Simulation summary

| Compound | Space group | Functional | Electron affinity Eea calculated with a semilocal XC functional [eV] | Ionisation energy I at the semilocal level [eV] |
|---|---|---|---|---|
| Ag3BiCl6(0001) slab | R-3, no. 148 | r²SCAN+rVV10 | 4.32 | 7.03 |